Calculated properties

Task: estimate the r²SCAN+rVV10, from the optical spectrum result for Hf2 Rb1 Se6 (Immm) (wavelength: 633, thickness: 10).
Answer: conduction-electron plasma energy 4.41 eV

Q: What does r²SCAN, from the optical spectrum give for β-PdCu?
A: The conduction-electron plasma energy is 6.04 eV.

Task: estimate the r²SCAN, from the optical spectrum result for Au1 C3 Ta2 V2 (P6_3/mmc).
Answer: conduction-electron plasma energy 2.21 eV

Task: estimate the r²SCAN, from the optical spectrum result for N3 Sc2 Ti1 (I4/mmm).
Answer: conduction-electron plasma energy 4.99 eV

Q: What does r²SCAN+rVV10, from the optical spectrum give for C4 Nb4 Ta1 (I4/m)?
A: The conduction-electron plasma energy is 3.99 eV.

Task: estimate the r²SCAN, from the optical spectrum result for Bi3 Cu1 Ti5 (P6_3/mcm).
Answer: conduction-electron plasma energy 2.51 eV

Q: What does r²SCAN, from the optical spectrum give for Li1 Ni1 Zn3 (Cmcm)?
A: The conduction-electron plasma energy is 7.20 eV.

Q: What does r²SCAN, from the optical spectrum give for Al2 In1 Pd5 (I4/mmm)?
A: The conduction-electron plasma energy is 6.12 eV.

Q: What does r²SCAN+rVV10, from the optical spectrum give for Bi1 Hg8 (P-1)?
A: The conduction-electron plasma energy is 6.10 eV.

Q: What does r²SCAN, from the optical spectrum give for Al1 C3 Zr4 (P6_3/mmc)?
A: The conduction-electron plasma energy is 3.09 eV.

Q: What does r²SCAN, from the optical spectrum give for B4 Ta3 W1 (Amm2)?
A: The conduction-electron plasma energy is 5.46 eV.

Task: estimate the r²SCAN, from the optical spectrum result for Au1 Nb2 Ta1 (P4_2/mmc).
Answer: conduction-electron plasma energy 3.65 eV

Q: What does r²SCAN, from the optical spectrum give for Ho2Al3Si2 (C2/m)?
A: The conduction-electron plasma energy is 4.38 eV.

Q: What does r²SCAN, from the optical spectrum give for Ba1 Nb1 O6 Sr1 Zr1 (F-43m)?
A: The conduction-electron plasma energy is 3.48 eV.

Q: What does r²SCAN+rVV10, from the optical spectrum give for Hf2 In1 Nb1 (Cmcm)?
A: The conduction-electron plasma energy is 2.95 eV.

Task: estimate the r²SCAN, from the optical spectrum result for Bi4 Pt3 Te2 (P31m).
Answer: conduction-electron plasma energy 4.86 eV